Computed values

LAK run on triclinic Na₄MgSiGeSe₆ in #1 (remark: doubtful: it includes the strain energy of another functional's geometry) finished: enthalpy of formation = -1.04 eV/atom
SevenNet-0+D3(BJ) (machine-learned potential) run on Hf2Zr3S7Se3 in Cm, sheet, 2 layers finished: cleavage energy = 0.44 J/m2
SCAN+rVV10 run on Rb4KF5 in I4/m, (001) surface, 11.1 Å film finished: electron affinity χ = 0.42 eV
r²SCAN run on rhombohedral Sr₃Ta₂O₈ in #166 finished: me* = 0.44 mₑ
r²SCAN run on monoclinic Na₂US₃(0 1 0) in #12, slab thickness = 17.8 Å (remark: doubtful: it includes the strain energy of another functional's geometry) finished: E_surf = 1.07 J/m2
HSE run on monoclinic Ca₃Pt₄Si₂(0 1 0) in #12, slab thickness = 8.5 Å finished: calculated bandgap = 0.00 eV
HSE12 run on AgHg2BSe4 in I-4, (100) surface, 14.4 Å film (remark: doubtful: it includes the strain energy of another functional's geometry) finished: E_surf = 0.41 J/m2
GGA-PBEsol run on trigonal Rh₅Co in #164 finished: lowest zone-center optical phonon frequency (negative if imaginary) = 75.66 cm^-1
r²SCAN run on monoclinic Na₂TlAs in #11, lithium at the sodium position (LiNa) (next to 4 As, 5 Na and 3 Tl), substituted fraction x = 1/24 finished: unit cell dimension a = 6.362 Å, b = 4.488 Å, lattice constant c = 7.865 Å, average of the 12 shortest interatomic distances from the doping site = 3.254 Å, change in cell volume per atom = -0.788 %
N12 run on rhombohedral IrPd₃As₈ in #148, phosphorus at the arsenic position (PAs) (next to 1 As and 3 Pd), substituted fraction x = 1/16 finished: average DOS within approximately ±0.4 eV of the Fermi level = 0.325 states/eV per atom
WC run on Nb5Cu4Si4 in I4/m, Pd substituting for Cu, 1 in 12 finished: average DOS within approximately ±0.4 eV of the Fermi level = 0.364 states/eV per atom
optB86b-vdW run on tetragonal Sc₃SnO(1 0 0) in #127, slab thickness = 6.2 Å finished: average DOS within approximately ±0.2 eV of the Fermi level = 1.022 states/eV per atom
HSE run on orthorhombic CsPSSe₂(1 1 0) in #71, slab thickness = 11.4 Å finished: electron affinity χ = 2.94 eV
HSE run on monoclinic In₅Ga₂As₇ in #8, cadmium at the indium position (CdIn) (site 4 of 5), substituted fraction x = 1/15 (remark: doubtful: it includes the strain energy of another functional's geometry) finished: energy of substitution = 1.10 eV
optB88-vdW run on tetragonal TiPdSi₂ in #123 (remark: doubtful: it includes the strain energy of another functional's geometry) finished: enthalpy of formation = -0.40 eV/atom
N12 run on tetragonal YZrBi(1 0 0) in #129, slab thickness = 4.3 Å (remark: doubtful: it includes the strain energy of another functional's geometry) finished: E_surf = 1.31 J/m2